When CuAlSnS4 [#74] is calculated with HSE06 hybrid DFT, the high-frequency dielectric constant is 7.05, the index of refraction is 2.66, the n_max − n_min is 0.012, the reflectance in the transparent region below the gap is 0.205 and the α_el is 21.2 Å³ per formula unit. When Lu2O3 [#167] is calculated with r2SCAN meta-GGA, the Fröhlich coupling constant α for electrons is 1.62, the polaronic binding energy of a conduction electron is 119 meV, the electron-polaron mass m_pol is 0.56 m0, the dimensionless Fröhlich hole–phonon coupling constant is 4.99, the hole polaron binding energy is 383 meV and the hole polaron effective mass is 16 m0.